Calculated properties

rhombohedral KLuF4 (potassium lutetium tetrafluoride) (#166)
functional: DFT-PBEsol
frequency of the lowest Γ-point optical mode (negative values denote imaginary frequencies): 83.73 cm⁻¹
average ε_∞: 2.221
long-wavelength refractive index n_∞ averaged over polarisation directions: 1.490
n_e − n_o: 0.003

orthorhombic ordered AlP0.5As0.5 (#31)
functional: DFT-PBE
frequency of the lowest Γ-point optical mode (negative values denote imaginary frequencies): 92.05 cm⁻¹

tetragonal ScAg2 (#139), uniaxial [110] strain of +1.5%
functional: PET-OMat-S (machine-learned potential)
frequency of the lowest Γ-point optical mode (negative values denote imaginary frequencies): 110.6 cm⁻¹

WSe2, sheet, +1% biaxial strain in its plane
functional: DFT-PBE
frequency of the lowest Γ-point optical mode (negative values denote imaginary frequencies): 167.4 cm⁻¹